Simulation summary

crystal; system; method; remark; ²⁷Al quadrupolar coupling constant [MHz]; N↑ − N↓ in the atom's Voronoi cell [electrons]
AlN; Y–Ge complex (YAl–GeAl), charge 0, spin 1/2, about C1 symmetry, nucleus: Al with 4 N at 1.83 to 1.91 Å, 3.19 Å from the atom with the most spin; PBEsol on HSE06 geometries; this charge is never the stable one; 3.23; 0.009